ZrO$_{2}$:Sc (Pca2₁, 6.25% cation-site substitution, 1.56% of O sites vacant for charge balance), ε$_{biax}$ = -1%, (001) film, one Zr$_{30}$Sc$_{2}$O$_{63}$ SQS, monodomain, axes: 1 long, 3 along P (P = 0 in fluorite)
functional: DFT (LDA)
remark: not checked against measurements
piezoelectric constant e33: -1.28 C/m²
piezoelectric constant e31: -0.49 C/m²
piezoelectric constant e32: -1.63 C/m²
piezoelectric constant e15: -0.03 C/m²
piezoelectric constant e24: 0.86 C/m²

wurtzite GaN doped with 25% Sc on the cation sites, with the dopants aligned in continuous columns along the c axis, fully relaxed Ga$_{36}$Sc$_{12}$N$_{48}$ supercell, single-domain
functional: DFT (LDA)
remark: not checked against measurements
piezoelectric constant e33: 1.44 C/m²
piezoelectric constant e31: -0.52 C/m²
piezoelectric constant e15: -0.30 C/m²
piezoelectric constant e31,f of a clamped film: -1.14 C/m²

polar orthorhombic (Pca21) HfO2 with La on 6.25% of the cation sites and compensating vacancies on 1.56% of the O sites, (111) film at -2% biaxial strain, one quasi-random Hf30La2O63 cell, single domain, axis 1 the long one and 3 along the polarization as counted from fluorite
functional: DFT (LDA)
remark: not checked against measurements
piezoelectric constant e33: -1.94 C/m²
piezoelectric constant e31: -0.97 C/m²
piezoelectric constant e32: -1.53 C/m²
piezoelectric constant e15: -0.17 C/m²
piezoelectric constant e24: 0.73 C/m²

wurtzite GaN with Mg on 16.7% of the cation sites and Nb on 8.33% of the cation sites, stress-free, one quasi-random Ga36Mg8Nb4N48 cell, single domain
functional: DFT-PBEsol
remark: not checked against measurements
piezoelectric constant e33: 1.06 C/m²
piezoelectric constant e31: -0.40 C/m²
piezoelectric constant e15: -0.26 C/m²
piezoelectric constant e31,f of a clamped film: -0.76 C/m²

wurtzite AlN with Zn on 16.7% of the cation sites and Ti on 16.7% of the cation sites, (0001) film at +2% biaxial strain, one quasi-random Al32Zn8Ti8N48 cell, single domain
functional: DFT-PBEsol
remark: not checked against measurements
piezoelectric constant e33: 2.38 C/m²
piezoelectric constant e31: -0.45 C/m²
piezoelectric constant e15: -0.15 C/m²
piezoelectric constant e31,f of a clamped film: -1.74 C/m²

Gd,Sc-codoped polar orthorhombic (Pca2_1) HfO$_{2}$ with Gd on 6.25% and Sc on 6.25% of the cation sites and compensating vacancies on 3.12% of the O sites, σ = 0, Hf$_{28}$Gd$_{2}$Sc$_{2}$O$_{62}$ SQS (one configuration), monodomain, direction 1 = longest axis, direction 3 = +P defined from the fluorite structure
functional: r2SCAN+rVV10
remark: not checked against measurements
piezoelectric constant e33: -1.16 C/m²
piezoelectric constant e31: -0.97 C/m²
piezoelectric constant e32: -1.27 C/m²
piezoelectric constant e15: -0.07 C/m²
piezoelectric constant e24: 0.59 C/m²

HfO$_{2}$:Ba (Pca2₁, 3.12% cation-site substitution, 1.56% of O sites vacant for charge balance), σ = 0, Hf$_{31}$BaO$_{63}$ SQS (one configuration), monodomain, direction 1 = longest axis, direction 3 = +P defined from the fluorite structure
functional: DFT-r2SCAN
remark: not checked against measurements
piezoelectric constant e33: -1.29 C/m²
piezoelectric constant e31: -1.89 C/m²
piezoelectric constant e32: -1.62 C/m²
piezoelectric constant e15: -0.33 C/m²
piezoelectric constant e24: 0.53 C/m²

polar orthorhombic (Pca21) HfO2 with Sc on 12.5% of the cation sites and Ta on 12.5% of the cation sites, stress-free, one quasi-random Hf24Sc4Ta4O64 cell, single domain, axis 1 the long one and 3 along the polarization as counted from fluorite
functional: DFT-r2SCAN
remark: not checked against measurements
piezoelectric constant e33: -1.31 C/m²
piezoelectric constant e31: -2.23 C/m²
piezoelectric constant e32: -1.59 C/m²
piezoelectric constant e15: -0.39 C/m²
piezoelectric constant e24: 0.62 C/m²

GaN (wurtzite), Sc content 33.3% of cation sites, (0001) film, ε$_{xx}$ = ε$_{yy}$ = -1%, single SQS cell (Ga$_{32}$Sc$_{16}$N$_{48}$), single ferroelectric domain
functional: r2SCAN+rVV10
remark: not checked against measurements
piezoelectric constant e33: 1.41 C/m²
piezoelectric constant e31: -0.60 C/m²
piezoelectric constant e15: -0.32 C/m²
piezoelectric constant e31,f of a clamped film: -1.30 C/m²

AlN (wurtzite), Lu content 33.3% of cation sites, (0001) film, ε$_{xx}$ = ε$_{yy}$ = +2%, single SQS cell (Al$_{32}$Lu$_{16}$N$_{48}$), single ferroelectric domain
functional: r2SCAN+rVV10
remark: not checked against measurements
piezoelectric constant e33: 2.68 C/m²
piezoelectric constant e31: -0.70 C/m²
piezoelectric constant e15: -0.17 C/m²
piezoelectric constant e31,f of a clamped film: -2.36 C/m²

polar orthorhombic (Pca21) Hf0.5Zr0.5O2 with uncompensated vacancies on 1.56% of the O sites, (111) film at 0% biaxial strain, one quasi-random Hf16Zr16O63 cell, single domain, axis 1 the long one and 3 along the polarization as counted from fluorite
functional: DFT-PBEsol
remark: not checked against measurements
piezoelectric constant e33: -1.60 C/m²
piezoelectric constant e31: -1.45 C/m²
piezoelectric constant e32: -1.55 C/m²
piezoelectric constant e15: -0.22 C/m²
piezoelectric constant e24: 0.73 C/m²

Zn$_{0.67}$Mg$_{0.33}$O (wurtzite), Be content 8.33% of cation sites, zero pressure, one Zn$_{28}$Mg$_{16}$Be$_{4}$O$_{48}$ SQS, single-domain state
functional: DFT (LDA)
remark: not checked against measurements
piezoelectric constant e33: 1.47 C/m²
piezoelectric constant e31: -0.66 C/m²
piezoelectric constant e15: -0.47 C/m²
piezoelectric constant e31,f of a clamped film: -1.46 C/m²

Al$_{0.83}$Sc$_{0.17}$N (wurtzite), Y content 4.17% of cation sites, zero pressure, one Al$_{38}$Sc$_{8}$Y$_{2}$N$_{48}$ SQS, single-domain state
functional: DFT (LDA)
remark: not checked against measurements
piezoelectric constant e33: 2.16 C/m²
piezoelectric constant e31: -0.75 C/m²
piezoelectric constant e15: -0.35 C/m²
piezoelectric constant e31,f of a clamped film: -1.86 C/m²

Mg-Ge co-doped wurtzite AlN with 25% Mg and 25% Ge on the cation sites, zero pressure, one Al$_{24}$Mg$_{12}$Ge$_{12}$N$_{48}$ SQS, single-domain state
functional: DFT-r2SCAN
remark: not checked against measurements
piezoelectric constant e33: 1.22 C/m²
piezoelectric constant e31: -0.51 C/m²
piezoelectric constant e15: -0.30 C/m²
piezoelectric constant e31,f of a clamped film: -0.86 C/m²

wz-Zn$_{0.67}$Mg$_{0.33}$O with Sn and compensating vacancies on 2.08% and 2.08% of the cation lattice sites, respectively, zero pressure, one Zn$_{30}$Mg$_{16}$SnO$_{48}$ SQS, single-domain state
functional: r2SCAN+rVV10
remark: not checked against measurements; linear only in small strains; functionals disagree widely
piezoelectric constant e33: 2.40 C/m²

Al$_{0.75}$Sc$_{0.25}$N (wurtzite), Y content 16.7% of cation sites, (0001) film, ε$_{xx}$ = ε$_{yy}$ = -3%, single SQS cell (Al$_{28}$Sc$_{12}$Y$_{8}$N$_{48}$), single ferroelectric domain
functional: DFT (LDA)
remark: not checked against measurements
piezoelectric constant e33: 1.95 C/m²
piezoelectric constant e31: -0.81 C/m²
piezoelectric constant e15: -0.59 C/m²
piezoelectric constant e31,f of a clamped film: -1.96 C/m²